Computed values

[DFT-r2SCAN] rhombohedral BiInSe₂ [R3m, rhombohedral]: band edge's slope at 300 K (valence edge at a fixed lattice) = -0.07 meV/K, band edge's zero point shift (valence edge at a fixed lattice) = 8 meV, band edge's shift at 300 K (valence edge at a fixed lattice) = -12 meV
[DFT-r2SCAN] cubic HgCd₃S₄ [P-43m, cubic]: band edge's slope at 300 K (conduction edge at a fixed lattice) = -0.09 meV/K, band edge's zero point shift (conduction edge at a fixed lattice) = -29 meV, band edge's shift at 300 K (conduction edge at a fixed lattice) = -46 meV
[DFT-r2SCAN] monoclinic ZnSnSbP [Cc, monoclinic]: band edge's slope at 300 K (conduction edge at a fixed lattice) = -0.14 meV/K, band edge's zero point shift (conduction edge at a fixed lattice) = -15 meV, band edge's shift at 300 K (conduction edge at a fixed lattice) = -47 meV
[DFT-r2SCAN] B4C [Cm]: band edge's slope at 300 K (conduction edge at a fixed lattice) = -0.12 meV/K, band edge's zero point shift (conduction edge at a fixed lattice) = -114 meV, band edge's shift at 300 K (conduction edge at a fixed lattice) = -128 meV
[DFT-r2SCAN] c-hafnium(IV) nitride: band edge's slope at 300 K (valence edge at a fixed lattice) = -0.03 meV/K, band edge's zero point shift (valence edge at a fixed lattice) = 61 meV, band edge's shift at 300 K (valence edge at a fixed lattice) = 49 meV
[DFT-r2SCAN] trigonal Ag₂GaAlO₄ [P-3m1, trigonal]: band edge's slope at 300 K (valence edge at a fixed lattice) = 0.03 meV/K, band edge's zero point shift (valence edge at a fixed lattice) = 125 meV, band edge's shift at 300 K (valence edge at a fixed lattice) = 124 meV
[DFT-r2SCAN] MoO3 [Pna21]: band edge's slope at 300 K (valence edge at a fixed lattice) = 0.59 meV/K, band edge's zero point shift (valence edge at a fixed lattice) = 310 meV, band edge's shift at 300 K (valence edge at a fixed lattice) = 426 meV
[DFT-r2SCAN] cuprite (cuprous oxide): band edge's slope at 300 K (valence edge at a fixed lattice) = -0.31 meV/K, band edge's zero point shift (valence edge at a fixed lattice) = -4 meV, band edge's shift at 300 K (valence edge at a fixed lattice) = -85 meV
[DFT-r2SCAN] monoclinic Sr₂ZnO₃ [C2/c, monoclinic]: band edge's slope at 300 K (valence edge at a fixed lattice) = 0.37 meV/K, band edge's zero point shift (valence edge at a fixed lattice) = 268 meV, band edge's shift at 300 K (valence edge at a fixed lattice) = 323 meV
[DFT-r2SCAN] half-Heusler TiPtSn: band edge's slope at 300 K (conduction edge at a fixed lattice) = -0.08 meV/K, band edge's zero point shift (conduction edge at a fixed lattice) = -12 meV, band edge's shift at 300 K (conduction edge at a fixed lattice) = -31 meV
[DFT-r2SCAN] wurtzstannite Cu₂HgGeS₄: band edge's slope at 300 K (conduction edge at a fixed lattice) = -0.04 meV/K, band edge's zero point shift (conduction edge at a fixed lattice) = -25 meV, band edge's shift at 300 K (conduction edge at a fixed lattice) = -28 meV
[DFT-r2SCAN] alpha-silicon nitride: band edge's slope at 300 K (conduction edge at a fixed lattice) = -0.22 meV/K, band edge's zero point shift (conduction edge at a fixed lattice) = -230 meV, band edge's shift at 300 K (conduction edge at a fixed lattice) = -259 meV
[DFT-r2SCAN] monoclinic Ag₂CdSnSe₂S₂ [C2, monoclinic]: band edge's slope at 300 K (conduction edge at a fixed lattice) = 0.06 meV/K, band edge's zero point shift (conduction edge at a fixed lattice) = -19 meV, band edge's shift at 300 K (conduction edge at a fixed lattice) = 5 meV
[DFT-r2SCAN] hexagonal Li2O2 [P63/mmc]: band edge's slope at 300 K (conduction edge at a fixed lattice) = -0.62 meV/K, band edge's zero point shift (conduction edge at a fixed lattice) = -645 meV, band edge's shift at 300 K (conduction edge at a fixed lattice) = -714 meV
[DFT-r2SCAN] 3C-silicon carbide: band edge's slope at 300 K (conduction edge at a fixed lattice) = -0.06 meV/K, band edge's zero point shift (conduction edge at a fixed lattice) = -67 meV, band edge's shift at 300 K (conduction edge at a fixed lattice) = -76 meV
[DFT-r2SCAN] Zr2O(PO4)2 [Cmce]: band edge's slope at 300 K (conduction edge at a fixed lattice) = -0.09 meV/K, band edge's zero point shift (conduction edge at a fixed lattice) = -296 meV, band edge's shift at 300 K (conduction edge at a fixed lattice) = -301 meV